First-principles data

Q: What does DFT (PBEsol) give for amorphous Ta36Si24N40 (melt-quenched) (remark: a learned potential made the glass)?
A: The density is 9.63 g/cm³.

Task: estimate the DFT (r2SCAN) result for glide on (10-10) with slip vector 1/3[-12-10] in InN [P6_3mc] (interplanar spacing at the slip plane 2.08 Å, 3% tensile strain normal to the slip plane, work against the constant normal stress included) (remark: not checked against measurements).
Answer: unstable stacking fault energy (relaxed only along the normal) 1427 mJ/m², fraction of the slip at the energy's maximum (relaxed only along the normal) 0.5 and greatest restoring stress (relaxed only along the normal) 13.19 GPa

Task: estimate the r²SCAN-D4//ωB97X-D3(BJ) result for dissociative electron capture by gaseous BH2(OH) to form the BH2⁻ anion and neutral OH (remark: not checked against measurements; a ground state's spin is unsure).
Answer: thermochemical threshold energy at 0 K 5.77 eV

Q: What does PBE0-D3(BJ) on r²SCAN+rVV10 geometries give for the reaction Si-O + NH3 → Si-NH2 + H-O of one molecule with one Si-O bond in phosphosilicate glass with one P to eight Si (modelled as Si32P4O74) (at the bond with the lowest transition state found) (remark: barely checked against measurements; the glass is a bond-switching model; probably about 0.2 eV too low, to judge by coupled cluster on molecules; a higher saddle may lie on the way)?
A: The activation barrier (from the molecule's lowest state beside the bond) is 1.07 eV.

Task: estimate the rev-vdW-DF2 on r²SCAN+rVV10 geometries result for K single atom on freestanding graphene with a one-hexagon pore whose 6 edge atoms are singly passivated by F (remark: the same calculation in r2SCAN+rVV10 missed its lab check).
Answer: binding energy (at its deepest site, against the free atom, positive if bound) 1.59 eV, energy relative to the free atom (at the transition state for passing through) 0.26 eV, energy relative to an adatom on the pristine sheet (at its deepest site) -0.35 eV and energy relative to an adatom on the pristine sheet (at the transition state for passing through) 1.50 eV

Task: estimate the r²SCAN with HSE06 band edges + a polaron self-interaction correction result for As_C in Si2CN4 [Aea2] (remark: such peaks were too low in GaN; this method missed its lab check on levels).
Answer: emission peak if radiative (electron capture at charge 0) 2.53 eV

Task: estimate the optB88-vdW//r²SCAN+rVV10 result for the reaction OH* + PhSH → SPh* + H2O (PhSH = benzenethiol) on amorphous Al2O3 with 7.2 OH per nm² (1.11 nm² cell) (remark: not checked against measurements; one patch of a glass that a learned potential made; the slab has a lower form).
Answer: reaction energy (from the separated reactants to the adsorbed products) -0.50 eV, reaction energy (from the separated reactants to the separated products) -0.06 eV, reaction energy (from the separated reactants to the separated products, with the surface annealed) -0.16 eV and desorption energy of the gaseous product 0.44 eV

Task: estimate the DFT (r2SCAN) result for an O atom (bonded to 2 In and 1 Ga; 3.19 Å from the defect) at an O vacancy holding one H (charge +1; as H on metal; the missing O was bonded to 3 In and 1 Ga; nearest metals In at 2.1 Å, In at 2.4 Å, In at 2.5 Å, Ga at 3.2 Å and Ga at 3.4 Å) in amorphous In-Ga oxide (In:Ga = 3:1) (remark: not checked against measurements; a learned potential made the glass; includes a lasting rearrangement of the glass; without the cell's charged background, about 0.2 eV higher per unit of positive charge; with the core hole its sign may differ).
Answer: initial-state O 1s binding-energy shift (relative to its element's mean in the defect-free film) -0.18 eV and initial-state O 1s binding-energy shift (relative to the same atom without the defect) -0.23 eV

Q: What does BEEF-vdW on rescaled rev-vdW-DF2 geometries give for O at a subsurface interstitial site of Si-terminated IrSi(011) (axes b < a < c, 1.3 O atoms/nm², most stable site up to 2.15 Å deep) (remark: the same calculation in rev-vdW-DF2 missed its lab check on pure metals)?
A: The absorption energy (O taken from gaseous H2O minus H2, negative if exothermic) is 2.06 eV and the energy relative to O on the surface is 1.97 eV.

Task: estimate the r²SCAN+rVV10 result for the reaction O-H* + MoO2Cl2 → O-MoO2Cl* + HCl (first ligand exchange) on Si0.5Ge0.5(100), with OH on each dimer's Si and H on its Ge, on alternate sides of the row (1.22 nm² surface cell) (remark: this method missed its lab check on barriers; one random arrangement of the alloy).
Answer: activation barrier (from the adsorbed state) 0.66 eV, transition-state energy (relative to the separated reactants) -0.23 eV, reverse barrier (from the adsorbed products) 0.64 eV and overall barrier (largest rise from any state to a later one, desorption included) 0.66 eV

Task: estimate the harmonic transition-state theory on rev-vdW-DF2 result for the reaction Ir(hfac)* + O* → Ir(CF3C(O)CC(CF3)O)* + OH* on Ir(211) (hfac: hexafluoroacetylacetonate) (remark: this method missed its lab check on barriers).
Answer: log10 of the forward rate constant in s⁻¹ (200 °C, per site at unit coverages) 0.3, log10 of the forward rate constant in s⁻¹ (300 °C, per site at unit coverages) 2.6, log10 of the forward rate constant in s⁻¹ (400 °C, per site at unit coverages) 4.2 and log10 of the backward rate constant in s⁻¹ (300 °C, per site at unit coverages) 2.6

Q: What does transition-state theory on r²SCAN+rVV10 give for the reaction Si-CH3 + H2 → Si-H + CH4 of one molecule with one Si-CH3 bond in porous low-k organosilicate glass (SiCOH) with two methyl groups per three Si atoms (simulated as Si27C18O45H54) (attack on Si bonded to 3 O and 1 C, cleaving one typical 1.84 Å bond to C that carries 3 H and 1 Si, at 111°, 111° and 112° to that bond) (remark: not checked against measurements; the glass is a bond-switching model; other bonds change too; no tunnelling or back reaction)?
A: The log10 of the prefactor in s⁻¹ (including the zero-point term, 900 °C) is 8.2.